Within r²SCAN+rVV10, initially bare Mo(110), after adsorbing 4.8 N per nm² (0.84 nm² cell) (remark: from a provisional projection) is found to have a mean ICOHP per N–Mo bond, added N with 3 Mo neighbours of -5.63 eV and a mean N-Mo bond order (ICOBI) for added N bonded to 3 Mo of 0.84.